compound & symmetry & case & functional & calculated band gap [eV] & experiment \\
\hline
alpha-magnesium sesquicarbide & - & (0 0 1) facet, d_slab = 3.7 Å & DFT (PBEsol) & 1.58 & - \\
NiAs-type nickel polonide & - & (101̄0) facet, d_slab = 3.6 Å & DFT-LDA & 0.00 & - \\
Cu3 O6 Sr2 Y1 & - & slab model of the (101) surface, ≈11-Å-thick layer, indices in the ordered crystal's lattice basis & HSE12 & 0.00 & - \\
Mg4RhNi & I422 & - & DFT-LDA & 0.00 & - \\
Si3Ge2Sn & I-4m2 & (100) surface, 8.0 Å film, hydrogen-capped & DFT-LDA & 0.72 & - \\
orthorhombic Al1 Fe2 Zr1 & Immm, orthorhombic & - & HSEsol & 0.00 & - \\
V2Ni13 & P-1 & (100) surface, 8.5 Å film & DFT (r2SCAN) & 0.00 & - \\
TiTaSi & - & (100) film, about 11 Å thick (on the ordered crystal's own axes), with Zr for the outermost Ti & DFT (PBEsol) & 0.00 & - \\
rhombohedral yttrium scandate (YScO₃) & R3̄, rhombohedral & (101̄1) facet, d_slab = 13.6 Å & r2SCAN+D3(BJ)-ATM & 3.67 & YScO3 (phase not stated): band gap = 5.8 eV (film, co-sputtered on Ge) \\
Pd2NiGe4 & R-3m & (11-20) surface, 5.8 Å film & HSE12s & 0.00 & - \\
CsRb3Pb4Br12 & Im-3m & - & DFT (r2SCAN) & 2.03 & - \\
tetragonal Al1 In4 P3 Sb2 & I4̄m2, tetragonal & (1 0 0) facet, d_slab = 8.6 Å & hybrid DFT (HSE06) & 1.37 & - \\
tetragonal Mo4 Ta5 W1 & P4/mmm, tetragonal & - & DFT-LDA & 0.00 & - \\
YCo2BGe & I4mm & (100) surface, 7.4 Å film & vdW-DF3-opt1 & 0.00 & - \\
molybdenum dioxide (MoO₂) & - & slab model of the (110) surface, approx. thickness 10 Å, Se instead of the outermost O & DFT (r2SCAN) & 0.00 & - \\
beta-HfMo2O8 & C2/c & - & GW (G0W0 from r2SCAN) & 4.73 & - \\